bare Cu(111), tricarbonyl(1,3-cyclohexadiene)ruthenium adsorbed on a full inhibitor layer of butanethiol (bound by BuSH → C4H9S* + ½ H2; 6.1 per nm²), less one molecule per cell,, 1.48 nm² cell | r2SCAN+rVV10 (remark: not checked against measurements) | adsorption energy of the intact molecule, negative when bound -0.60 eV
bare Ru(0001), (cyclopentadienyl)tris(dimethylamido)hafnium adsorbed on a full inhibitor layer of benzenethiol (bound by PhSH → C6H5S* + ½ H2; 1.9 per nm²), 1.57 nm² cell | rev-vdW-DF2//r2SCAN+rVV10 (remark: not checked against measurements) | adsorption energy of the intact molecule, negative when bound -0.77 eV
bare W(110), tetrakis(dimethylamido)hafnium adsorbed on a full inhibitor layer of phenylphosphonic acid (bound by PhPO3H2 → PC6H6O3* + ½ H2; 2.0 per nm²), less one molecule per cell,, 1.48 nm² cell | optB88-vdW//r2SCAN+rVV10 (remark: not checked against measurements) | adsorption energy of the intact molecule, negative when bound -2.09 eV
amorphous HfO2 with 6.7 OH per nm², Hf(NO3)4 adsorbed on a full inhibitor layer of acetic acid (bound by AcOH + OH* → C2H3O2* + H2O; 6.7 per nm²), 1.19 nm² cell | ωB97M-V//r2SCAN+rVV10 (remark: not checked against measurements; one patch of a glass that a learned potential made) | adsorption energy of the intact molecule, negative when bound -1.83 eV
clean TiN(100), Mo(CO)6 adsorbed on a full inhibitor layer of 1-hexyne (bound by BuCCH → C6H9* + ½ H2; 5.6 per nm²), less one molecule per cell,, in-plane cell area 1.78 nm² | rev-vdW-DF2//r2SCAN+rVV10 (remark: not checked against measurements) | adsorption energy of the intact molecule, negative when bound -0.51 eV
Mo(110), with half a layer of O in threefold hollows (2×1), MoF6 adsorbed, 1.12 nm² cell | rev-vdW-DF2//r2SCAN+rVV10 (remark: not checked against measurements; includes a rearrangement of the surface) | adsorption energy of the intact molecule, negative when bound -1.51 eV
OCH3-covered SiO2(101) in the α-cristobalite phase with an areal density of 4.9 OCH3/nm², tricarbonyl(trimethylenemethane)ruthenium adsorbed, in-plane cell area 1.63 nm² | ωB97M-V//r2SCAN+rVV10 (remark: not checked against measurements) | adsorption energy of the intact molecule, negative when bound -0.56 eV